Calculations on a Ge dangling bond with mixed back-bonding (two Si, one Ge) near SiO2-covered relaxed Si0.75Ge0.25(001) (0.9 Å into the Si0.75Ge0.25 from interface 1, total charge 0, reaction: Ge• + NH3 → Ge-NH2 + H) with RPBE (remark: one path at one site in one model; the bonds that change differ from those named; the released atom ends up bonded, not free; no saddle lies above both ends; not checked against measurements) yield an energy of the transition state with respect to the neutral dangling bond plus free NH3 of 1.66 eV.

Calculations on F on C's site next to Ti on Si's site in 4H-SiC in P63mc (4H polytype, charge 0, spin 1/2, on the hexagonal site of Si and the quasi-cubic site of C, about Cs symmetry, nucleus: Si with 4 C at 1.88 to 1.90 Å, 5.21 Å from the atom with the most spin, mean of 2 alike) with r²SCAN on HSE06 geometries (remark: the isotropic part lacks core polarization) yield an A_iso(²⁹Si) of -21.6 MHz and an anisotropic ²⁹Si hyperfine constant b (A∥ = a + 2b) of -1.64 MHz.

With r²SCAN+rVV10, we obtain for the band of the Si-O stretch of O bonded to Hf and Si (mixed with the O-C stretch of CH2 bonded to C and O; one mode per cell) at the reacting site after the step O-H* + Hf(OEt)4 → O-Hf(OEt)3* + EtOH on (101)-oriented alpha-cristobalite SiO2 with 4.9 Q3 Si-OH surface sites per nm² (computational cell 1.6 nm² in area) (remark: the product may have lower forms) a ⟨d⟩ of the stretching bonds of 1.593 Å, a k_∥ (Cartesian, interatomic, along the bond) of 28.9 eV/Å² and a contribution of the assigned motion to the band of 45 %.

Calculations on the gas-phase silylation MoH2(EtCp)2 + SiH4 → MoH2(EtCp)(SiH3) + EtCpH (EtCpH: 1-ethylcyclopentadiene) with ωB97X-D3(BJ) (remark: an atom bridges the metal and another atom in the product) yield an entropy change of the reaction at 298 K and 1 bar of 80.0 J/(mol K) and a zero-point vibrational energy contribution to the heat of reaction of -4.2 kJ mol⁻¹.

Calculations on the reaction As-Se + H2 → As-H + H-Se of one molecule with one As-Se bond in amorphous As2Se3 (at one 2.44 Å bond picked for a low transition state, with the attacked As bonded to 3 Se, and the leaving Se to 2 As at an angle of 84° to the bond) with r²SCAN+rVV10 (remark: not checked against measurements; a learned potential made the glass) yield an energy of the unreacted molecule adjacent to the bond vs. the isolated molecule and guest-free glass of 0.24 eV.

With harmonic transition-state theory on RPBE//rev-vdW-DF2, we obtain for the reaction Cu(acac)2* → Cu(acac)* + acac* on Al/Cu-terminated θ-CuAl2(101) (acac: acetylacetonate) (remark: it probably has a faster way to split; no saddle was found on the path; further bonds break past the saddle) a log10 of the forward rate coefficient in s⁻¹ at 200 °C of 13.0, a log10 of the forward rate coefficient in s⁻¹ at 300 °C of 13.1, a log10 of the forward rate coefficient in s⁻¹ at 400 °C of 13.1, a log10 of the reverse rate constant in s⁻¹ at 300 °C, per site at unit coverages of 6.1 and a log₁₀ of the surface reaction probability per collision from the gas phase at 300 °C of 0.0.

Calculations on a Zn atom (bonded to 4 O; 3.24 Å from the defect) at an O vacancy (charge +2; the missing O was bonded to 1 Ga and 2 Zn; nearest metals Zn at 1.7 Å, Ga at 2.6 Å, Zn at 3.1 Å, Zn at 3.2 Å and Ga at 3.3 Å) in amorphous Ga-Zn-O with Ga:Zn = 1:2 with LAK on r²SCAN geometries (remark: such values missed their lab check; a learned potential made the glass) yield a ⁶⁷Zn quadrupole coupling constant (C_Q) of 24.2 MHz.

Calculations on Cl_S–H_i in tungstenite (WS2) in P63/mmc (2H polytype, at the measured lattice, charge 0, Cs symmetry, local vibrational mode: the 3rd highest of 6, a bend or wag of H across its bonds to W and Cl) with DFT-r2SCAN yield a H→D isotope shift of the defect's harmonic vibrational frequency of -162.5 1/cm and a ratio of harmonic wavenumbers before and after replacing the H atom in the defect with deuterium of 1.335.

With HISS, we obtain for a Si vacancy near the interface of HfO2 on Si(001) (8.5 Å into the Si from interface 2, the lower (001) face of Si against HfO2, at a site bonded to 4 Si) (remark: one site in one model; a nearby site is lower; a lower state of another sort isn't counted; the same calculation in HSE06 missed its lab check) a trap energy E_T − E_V for the +1/0 transition, referenced to the Si valence band of 0.46 eV.

With DFT-r2SCAN, we obtain for S_O–Sr_Hf in monoclinic HfO2 (charge 0, on the O site with 3 Hf at 2.04 to 2.14 Å, atom: Sr with 6 O at 2.26 to 2.48 Å and 1 S at 2.72 Å, part of the defect) a net Bader charge on Sr in the ground state of 1.56 e.

Calculations on N_O–Ta_Hf in HfZrO4 (hafnium zirconium oxide) in Pc (polar orthorhombic phase, Hf and Zr in alternate (001) planes, charge +1, spin 1/2, on the O site with 2 Hf and 1 Zr at a mean 2.11 Å, about C1 symmetry, nucleus: N with 1 Ta at 2.00 Å, 1 Hf at 2.25 Å and 1 Zr at 2.28 Å, part of the defect and with the most spin) with DD-PBE0 on HSE06 geometries (remark: this charge is never the stable one) yield an isotropic hyperfine parameter A_iso of ¹⁴N of 19.7 MHz, an axial part b of the ¹⁴N hyperfine interaction (A∥ = a_iso + 2b) of 36.7 MHz, a C_Q(¹⁴N) of 5.56 MHz and a Voronoi spin population of the atom of 0.819 electrons.

Calculations on a free-standing 0.71 nm thick (111) film of Ag in Fm-3m (3 atomic layers, with 6.9 Cl atoms/nm² adsorbed in an ordered layer on the top face, 300 K, current along [10-1]) with RPBE on rescaled r²SCAN geometries (remark: not checked against measurements; the adsorbed atoms are so close that they probably repel and overlap) yield a ballistic electrical conductance per unit width with a rigid -0.2 eV shift of the Fermi level of 6.01 G₀/nm, a ballistic electrical conductance per unit width with a rigid -0.1 eV shift of the Fermi level of 5.80 G₀/nm, a ballistic electrical conductance per unit width with a rigid +0.1 eV shift of the Fermi level of 5.36 G₀/nm and a ballistic electrical conductance per unit width with a rigid +0.2 eV shift of the Fermi level of 5.42 G₀/nm.